DFT results

r2SCAN gives Li2 Pb2 Se3 in C2/m, no. 12 a Debye temperature from elastic constants of 180.6 K.
PBEsol predicts that O4 Sc6 Te1 in C2/m, no. 12 has a Debye temperature from elastic constants of 422.8 K.
r2SCAN predicts that Ca1 Co2 Si1 Y1 in Imm2, no. 44 has a Debye temperature from elastic constants of 335.6 K.
PBEsol predicts that L12 Ni3Al has a Debye temperature from elastic constants of 528.0 K. In experiments on it, the Debye temperature is 462 K (from elastic constants, from measured elastic moduli).
r2SCAN predicts that Ga3 Mn1 Ni2 in P4/mmm, no. 123 (on the lattice of MnNi2Al3) has a Debye temperature from elastic constants of 353.9 K.
r2SCAN predicts that SrC2-II in C2/c, no. 15 has a Debye temperature from elastic constants of 279.5 K.
r2SCAN predicts that Al1 Na1 Se4 Zn2 in I-42m, no. 121 has a Debye temperature from elastic constants of 239.2 K.
r2SCAN gives Bi1 O2 in C2/c, no. 15 a Debye temperature from elastic constants of 303.8 K.
PBEsol gives SrCd2YTe4 in P2/m a Debye temperature from elastic constants of 176.3 K.
PBEsol gives Cl2 Hg1 O2 Pb1 Sr1 in Cm, no. 8 a Debye temperature from elastic constants of 183.4 K and a m_h* (harmonic average over directions) of 2.179 m_0.
HSE06 predicts that Ba1 Ge2 O6 Zn1 in R-3, no. 148 (on the lattice of SrZnGe2O6) has a Debye temperature from elastic constants of 455.8 K.
HSE06 gives O3 Pb1 Zn2 in Immm, no. 71 (on the lattice of BaZn2O3) a Debye temperature from elastic constants of 315.4 K.
PBEsol gives V6Cr5Zn in Immm a Debye temperature from elastic constants of 439.0 K.
PBEsol predicts that Al1 B4 Cr1 Mn2 in Pmmm, no. 47 has a Debye temperature from elastic constants of 864.3 K.
r2SCAN predicts that HfRh in P4/mmm (on the lattice of TiRh) has a Debye temperature from elastic constants of 286.9 K. As measured, unstrained HfRh (phase not stated) has a Debye temperature of 270 K (calorimetric, annealed 3 h at 1600 °C, low-temperature specific heat).
PBEsol predicts that Mg3 Se7 Zn4 in R3m, no. 160 has a Debye temperature from elastic constants of 251.3 K.